Calculated properties

Crystal; System; Theory; Remark; Shortest Rh–Rh bond length [Å]; Maximum bond distance r_max(Rh–Rh) [Å]; Rh(surface)-Cl(adsorbate) bond distance [Å]
bare Rh(111); "surface Rh atom (bonded to 9 Rh, and to Cl of the adsorbate; 0.1 Å above the adsorbate-free surface's top heavy atom; one of 7 alike) beside the adsorbed product of the step MoCl5 → MoCl4* + Cl*, coverage 1.01 per nm²"; r2SCAN+rVV10; the product may have lower forms; 2.65; 2.72; 2.62